Calculated properties

## tetragonal Hf5SiN8 (I-4)
PBE results
remark: doubtful: it includes the strain energy of another functional's geometry
E_form: -1.4 eV per atom